[PW91] B2 RhY, under an applied pressure of 2 GPa (remark: doubtful): density of states N(E) averaged over approximately EF ± 0.2 eV = 0.540 states/eV per atom, mean Fermi speed = 4.823 10⁵ m/s